First-principles data

revPBE predicts that In4TeSe2S [#156] has a calculated E_g (direct) of 0.251 eV.
PBE+SOC gives WTi2 intermetallic [#139] a calculated bandgap energy of 0.00 eV.